[r2SCAN ΔSCF on r2SCAN+rVV10 geometries] hydroxylated wurtzite ZnO(10-10), with 3.0 terminal OH, 3.0 bridging OH and 3.0 H2O per nm², Ti atom (in Cl3Ti; bonded to 3 Cl, and to 2 O of the surface) of the adsorbed product of the step O-H* + TiCl4 → O-TiCl3* + HCl, coverage 0.75 per nm² (remark: not checked against measurements; the product may have lower forms; less sure for a transition metal in a compound): initial-state contribution to the Ti 2p3/2 core-level shift relative to Ti bonded to 4 Cl in gas-phase TiCl₄ = -2.03 eV
[r2SCAN ΔSCF on r2SCAN+rVV10 geometries] pristine anatase TiO₂(101), surface Ti atom (bonded to H and 5 O; 0.7 Å below the adsorbate-free surface's top heavy atom) beside the adsorbed product of the step SiH3* → SiH2* + H* (earlier: SiH3(NiPr2) dissociates at its bond to NiPr2), coverage 0.86 per nm² (remark: its lab check passed, but had no case like this; the product may have lower forms; less sure for a transition metal in a compound): initial-state contribution to the Ti 2p3/2 core-level shift relative to the substrate peak = -0.73 eV
[r2SCAN ΔSCF on r2SCAN+rVV10 geometries] bare (1̄11) surface of monoclinic HfO₂, Ti atom (in Cl3Ti; bonded to 3 Cl, and to 2 O of the surface) of the adsorbed product of the step TiCl3* → TiCl2* + Cl* (earlier: TiCl4 dissociates at its bond to Cl), coverage 0.76 per nm² (remark: not checked against measurements; the product may have lower forms; less sure for a transition metal in a compound): initial-state contribution to the Ti 2p3/2 core-level shift relative to Ti bonded to 4 Cl in gas-phase TiCl₄ = -0.57 eV